formula	method	remark	base-10 logarithm of the forward reaction rate constant in s⁻¹ at 200 °C	base-10 logarithm of the forward reaction rate constant in s⁻¹ at 300 °C	base-10 logarithm of the forward reaction rate constant in s⁻¹ at 400 °C	log10 of the reverse reaction rate per site in s⁻¹ at unit coverages and 300 °C
Ti(CH3)Cl(a) → Ti(CH3)(a) + Cl(a) on the Al-terminated (110) face of Al3Ti	harmonic transition-state theory on rev-vdW-DF2	this method missed its lab check on barriers; the program warned about an electronic state	1.0	3.1	4.5	10.6
reaction Ti(CH3CH(CH3)O)4(NH3)* → Ti(CH3CH(CH3)O)4* + NH3* on N/Ti-terminated TiN(100)	harmonic transition-state theory on optB88-vdW//rev-vdW-DF2	the same calculation in rev-vdW-DF2 missed its lab check on barriers; no saddle was found on the path	12.9	13.1	13.1	8.8
CH3NH(a) → CH2NH(a) + H(a) on the Al-terminated (100) face of RuAl	harmonic transition-state theory on optB88-vdW//rev-vdW-DF2	the same calculation in rev-vdW-DF2 missed its lab check on barriers	0.5	2.7	4.2	6.4
elementary step SiF3* + * → SiF2* + F* on Ru(0001)	harmonic transition-state theory on rev-vdW-DF2	this method missed its lab check on barriers	1.6	3.6	5.0	9.2